{"formula": "SiCl2* dissociation to SiCl* + Cl* on CO/Rh(111) with 7.9 CO species/nm²", "case": "1.01 nm² cell", "xc": "rev-vdW-DF2", "Si-Cl distance in the transition state (breaking bond) [Å]": 2.71, "magnitude of the transition state's imaginary frequency (rigid slab) [cm-1]": 102, "net Bader charge on the adsorbate in the transition state [e]": 0.57, "zero-point correction to the forward barrier [eV]": -0.02}
{"formula": "reaction SiCl* + H* → HCl* + Si* on Si-terminated MnP-type RhSi(011) (axes b < a < c)", "xc": "rev-vdW-DF2", "Si-Cl distance in the transition state (breaking bond) [Å]": 2.66, "Cl-H distance in the transition state (forming bond) [Å]": 1.58, "magnitude of the transition state's imaginary frequency (rigid slab) [cm-1]": 549, "net Bader charge on the adsorbate in the transition state [e]": 0.19, "zero-point correction to the forward barrier [eV]": -0.11}